First-principles data

Crystal & Symmetry & Case & Method & Remark & Result \\
\hline
SiGeCO6 & P2 & - & revPBE & doubtful: it includes the strain energy of another functional's geometry & enthalpy of mixing ΔH_mix from the C222 end members Si2GeO6 and GeC2O6 -21.43 meV atom⁻¹ \\
CdHg4Se5 & I-4m2 & (100) surface, 4.4 Å film & DFT (PBE) & - & E_vac − E_CBM 4.3 eV \\
ZrSnS4 & C2/m & 2D slab, 3 layers thick & r2SCAN+rVV10 & - & E_vac − E_VBM 6.9 eV \\
HfNiSi2 & Pmn21 & Al substituting for Ni, 25% Al & DFT (PBE) & - & electronic density of states near the Fermi level (within about 0.4 eV) 0.429 states/eV per atom \\